Q: What does PW6B95-D3(BJ)//ωB97X-D3(BJ) give for the exit-channel complex of the protolysis Pt(CH2CHCH2)2(g) + CH3OH(g) → Pt(CH2CHCH2)(CH3O)(g) + CH3CHCH2(g) (2S+1 = 1) (remark: not checked against measurements)?
A: The ΔH(298 K) relative to separated reactants is -4.9 kJ/mol.

Q: What does PW6B95-D3(BJ)//ωB97X-D3(BJ) give for the post-reaction complex for the gas-phase ligand metathesis Ni(CH2CHCH2)2 + AlH3 → NiH(CH2CHCH2) + AlH2(CH2CHCH2) (2S+1 = 1) (remark: not checked against measurements)?
A: The ΔH(298 K) relative to separated reactants is -118.3 kJ/mol.

Q: What does PBE0-D3(BJ)//ωB97X-D3(BJ) give for the reactant complex of the gas-phase oxidative addition CoCl2 + HCl → CoHCl3 (quartet) (remark: not checked against measurements)?
A: The ΔH(298 K) relative to separated reactants is -36.0 kJ/mol.

Task: estimate the PW6B95-D3(BJ)//ωB97X-D3(BJ) result for an intermediate of the gas-phase ligand exchange BCl3 + AlH(CH3)2 → BHCl2 + Al(CH3)2Cl (singlet, with both the old and the new bonds) (remark: not checked against measurements).
Answer: ΔH(298 K) relative to separated reactants -117.7 kJ/mol

Task: estimate the r²SCAN-D4//ωB97X-D3(BJ) result for an intermediate in the gas-phase ligand metathesis CuCl + AlH(CH3)2 → CuH + Al(CH3)2Cl (singlet spin state, old bonds retained alongside the new) (remark: not checked against measurements).
Answer: ΔH(298 K) relative to separated reactants -201.8 kJ/mol

Q: What does ωB97M-V//ωB97X-D3(BJ) give for an intermediate in the gas-phase ligand metathesis NbF5 + AlI3 → NbF4I + AlFI2 (singlet spin state, old bonds retained alongside the new) (remark: not checked against measurements)?
A: The ΔH(298 K) relative to separated reactants is -103.5 kJ/mol.

Q: What does PBE0-D3(BJ)//ωB97X-D3(BJ) give for an intermediate formed when Si2H6 oxidatively adds to RhCl(CO) in the gas phase to afford Rh(SiH3)2Cl(CO) (spin triplet, original bonds retained alongside the new ones) (remark: not checked against measurements)?
A: The ΔH(298 K) relative to separated reactants is -87.2 kJ/mol.

Q: What does r²SCAN-D4//ωB97X-D3(BJ) give for the post-reaction complex for the gas-phase ligand metathesis InF3 + Zn(C2H5)2 → In(C2H5)F2 + Zn(C2H5)F (2S+1 = 1) (remark: not checked against measurements)?
A: The ΔH(298 K) relative to separated reactants is -253.3 kJ/mol.

Task: estimate the r²SCAN-D4//ωB97X-D3(BJ) result for the reactant complex of the gas-phase reaction Si(CH3)3(NHSi(CH3)3) + Si(OH)(OSiH3)3 → Si(OH)(CH3)3 + Si(CH3)3(NHSi(OSiH3)3) (singlet; second reactant: a molecular model of a lone silanol; surface modeled: silica) (remark: not checked against measurements).
Answer: ΔH(298 K) relative to separated reactants -44.8 kJ/mol

Q: What does PBE0-D3(BJ)//ωB97X-D3(BJ) give for the association complex formed by IrCl3 and BH3 in the gas phase before they exchange ligands to yield IrHCl2 and BH2Cl (triplet multiplicity) (remark: not checked against measurements; strong spin-orbit coupling is left out)?
A: The ΔH(298 K) relative to separated reactants is -140.4 kJ/mol.

Q: What does r²SCAN-D4//ωB97X-D3(BJ) give for the product complex of the gas-phase ligand exchange AlH(CH3)2 + AlH3 → AlH2(CH3) + AlH2(CH3) (2S+1 = 1) (remark: not checked against measurements)?
A: The ΔH(298 K) relative to separated reactants is -157.0 kJ/mol.

Task: estimate the r²SCAN-D4//ωB97X-D3(BJ) result for an intermediate of the gas-phase silylation Rh(CH2CHCHCH2)Cp + SiH4 → Rh(CH2CHCHCH2)(SiH3) + CpH (singlet, whose only reacting bonds are the old Rh-C and the new Rh-Si, off the path) (remark: not checked against measurements).
Answer: ΔH(298 K) relative to separated reactants -34.6 kJ/mol